First-principles data

## gaseous GeF4(NMe3), name: tetrafluoro(trimethylamine)germanium
ωB97M-V//ωB97X-D3(BJ) results
proportion of Ge 4s character in the extra electron's orbital in the optimised anion structure: 37 %
proportion of F 2p character in the extra electron's orbital in the optimised anion structure: 29 %
proportion of Ge 4p character in the extra electron's orbital in the optimised anion structure: 17 %
proportion of N 2p character in the extra electron's orbital in the optimised anion structure: 6 %
fraction of the relaxed anion's excess-electron orbital outside the occupied free-atom shells: 6 %
r_rms of the extra electron's orbital in the relaxed anion: 1.9 Å

## gaseous GeF3, name: trifluorogermyl radical
ωB97M-V//ωB97X-D3(BJ) results
proportion of Ge 4s character in the extra electron's orbital in the optimised anion structure: 40 %
proportion of F 2p character in the extra electron's orbital in the optimised anion structure: 34 %
proportion of Ge 4p character in the extra electron's orbital in the optimised anion structure: 21 %
fraction of the relaxed anion's excess-electron orbital outside the occupied free-atom shells: 4 %
r_rms of the extra electron's orbital in the relaxed anion: 1.7 Å